DFT results

According to r²SCAN, O₄ScTa in Pnc2, #30 has a crystallographic density Dx of 6.89 g/cc, an energy relative to the most stable decomposition products of 17 meV per atom and a cohesive energy Ec of 7.36 eV/atom.
According to r²SCAN, Cd₂CuScTe₄ in R3m, #160 has a crystallographic density Dx of 5.76 g/cc, an energy relative to the most stable decomposition products of 62 meV per atom and a cohesive energy Ec of 3.08 eV/atom.
At the r²SCAN level, BaRu2Ge2 in I4/mmm shows a crystallographic density Dx of 7.56 g/cc, a cohesive energy Ec of 4.99 eV/atom and a DOS at the Fermi level of 0.37 per eV per atom.
According to r²SCAN, CaGeSi₃ in P6₃mc, #186 has a crystallographic density Dx of 3.02 g/cc, an energy relative to the most stable decomposition products of 53 meV per atom, a cohesive energy Ec of 4.24 eV/atom and a DOS at the Fermi level of 0.05 per eV per atom.
According to r²SCAN, BeGaMn₂ in Fm3̄m, #225 has a crystallographic density Dx of 6.20 g/cc, an energy relative to the most stable decomposition products of 108 meV per atom, a cohesive energy Ec of 3.38 eV/atom and a DOS at the Fermi level of 0.37 per eV per atom.
According to GGA-PBEsol, BaF₅Mo in C2/c, #15 has a crystallographic density Dx of 4.11 g/cc.
According to r2SCAN+U, Co3MnF12 in P-1 has a crystallographic density Dx of 3.99 g/cc and an energy relative to the most stable decomposition products of 5 meV per atom.
According to r²SCAN, LuNi₄P₂ in P4₂/mnm, #136 has a crystallographic density Dx of 9.04 g/cc, a cohesive energy Ec of 5.11 eV/atom and a DOS at the Fermi level of 0.66 per eV per atom.
At the r²SCAN level, BBeLi in P2₁/m, #11 shows a crystallographic density Dx of 1.40 g/cc, an energy relative to the most stable decomposition products of 25 meV per atom, a cohesive energy Ec of 3.99 eV/atom and a DOS at the Fermi level of 0.10 per eV per atom.
According to r²SCAN, Na2PbCl4 in I4/mmm has a crystallographic density Dx of 3.46 g/cc, an energy relative to the most stable decomposition products of 43 meV per atom and a cohesive energy Ec of 3.21 eV/atom.
According to r2SCAN+D4, BrGaO in Pca2₁, #29 has a crystallographic density Dx of 4.30 g/cc and an energy relative to the most stable decomposition products of 5 meV per atom.
According to r²SCAN, Cu₂O₂Sr in I4₁/amd, #141 has a crystallographic density Dx of 5.61 g/cc, an energy relative to the most stable decomposition products of 29 meV per atom and a cohesive energy Ec of 4.58 eV/atom. When Cu2O2Sr (I41/amd) is measured, the density is 5.54 g/cm³ (single crystal, X-ray density, X-ray diffraction).
At the GGA-PBE level, Au3ZnAl3 in R3c shows a crystallographic density Dx of 10.09 g/cc, an energy relative to the most stable decomposition products of 79 meV per atom, a cohesive energy Ec of 3.22 eV/atom and a DOS at the Fermi level of 0.24 per eV per atom.
According to r2SCAN+rVV10, AuBiTe₂ in Pnma, #62 has a crystallographic density Dx of 8.56 g/cc, an energy relative to the most stable decomposition products of 92 meV per atom and a cohesive energy Ec of 2.94 eV/atom.
According to r²SCAN, La3Rh3B2 in P-62m (no spin) has a crystallographic density Dx of 7.48 g/cc, a cohesive energy Ec of 5.61 eV/atom and a DOS at the Fermi level of 0.58 per eV per atom.
At the r2SCAN+rVV10 level, BeCN₂ in Pc, #7 shows a crystallographic density Dx of 2.31 g/cc and a cohesive energy Ec of 5.92 eV/atom.
According to r²SCAN, As₄Ca₃Pd₄ in Pmmm, #47 has a crystallographic density Dx of 6.37 g/cc, an energy relative to the most stable decomposition products of -6 meV per atom, a cohesive energy Ec of 4.07 eV/atom and a DOS at the Fermi level of 0.34 per eV per atom.
According to r²SCAN, C₃N₂Ti₃W₂ in I4/mmm, #139 has a crystallographic density Dx of 9.58 g/cc, an energy relative to the most stable decomposition products of 170 meV per atom, a cohesive energy Ec of 7.14 eV/atom and a DOS at the Fermi level of 0.43 per eV per atom.
According to r²SCAN, Li₅S₁₀Ta₃ in C2/m, #12 has a crystallographic density Dx of 4.36 g/cc, an energy relative to the most stable decomposition products of 29 meV per atom, a cohesive energy Ec of 4.65 eV/atom and a DOS at the Fermi level of 0.06 per eV per atom.
According to r2SCAN+U, CoHMn₂O₆ in Pmn2₁, #31 has a crystallographic density Dx of 5.30 g/cc and an energy relative to the most stable decomposition products of 46 meV per atom.
At the r2SCAN+U level, Cu₂O₄W in I4₁/a, #88 shows a crystallographic density Dx of 3.72 g/cc and an energy relative to the most stable decomposition products of 185 meV per atom.
At the r²SCAN level, La2ZnO2Cl4 in P-4m2 shows a crystallographic density Dx of 4.44 g/cc, an energy relative to the most stable decomposition products of 41 meV per atom and a cohesive energy Ec of 5.00 eV/atom.
At the r²SCAN level, BaRhZn2 in R-3m shows a crystallographic density Dx of 6.98 g/cc, an energy relative to the most stable decomposition products of 62 meV per atom, a cohesive energy Ec of 2.94 eV/atom and a DOS at the Fermi level of 0.42 per eV per atom.
At the r2SCAN+U level, MnNiO₄V in Imma, #74 shows a crystallographic density Dx of 5.01 g/cc.
At the GGA-PBE level, O₆Pb₂SrW in P2₁/c, #14 shows a crystallographic density Dx of 8.29 g/cc, an energy relative to the most stable decomposition products of 102 meV per atom and a cohesive energy Ec of 5.41 eV/atom.
At the r2SCAN+rVV10 level, AuBiCs₂ in Cmcm, #63 shows a crystallographic density Dx of 6.55 g/cc, an energy relative to the most stable decomposition products of -34 meV per atom and a cohesive energy Ec of 2.50 eV/atom.
At the r²SCAN level, FeMnNi₂ in P4/mmm, #123 shows a crystallographic density Dx of 8.04 g/cc, an energy relative to the most stable decomposition products of 60 meV per atom, a cohesive energy Ec of 4.44 eV/atom and a DOS at the Fermi level of 0.70 per eV per atom.
According to r2SCAN+U, Ba₂CoO₆Te in Fm3̄m, #225 has a crystallographic density Dx of 6.82 g/cc.
According to r²SCAN, AlBe₄Ti in F4̄3m, #216 has a crystallographic density Dx of 2.88 g/cc, an energy relative to the most stable decomposition products of 204 meV per atom, a cohesive energy Ec of 3.99 eV/atom and a DOS at the Fermi level of 0.45 per eV per atom.
According to r²SCAN, half-Heusler AsNiY has a crystallographic density Dx of 6.63 g/cc, an energy relative to the most stable decomposition products of 180 meV per atom and a cohesive energy Ec of 4.91 eV/atom.
According to GGA-PBE, Hf2Pt3Al3 in P63/mmc has a crystallographic density Dx of 12.74 g/cc, an energy relative to the most stable decomposition products of 245 meV per atom, a cohesive energy Ec of 5.75 eV/atom and a DOS at the Fermi level of 0.44 per eV per atom.
At the r2SCAN+U level, Fe₂La₃NaO₉ in P3c1, #158 shows a crystallographic density Dx of 6.28 g/cc and an energy relative to the most stable decomposition products of 50 meV per atom.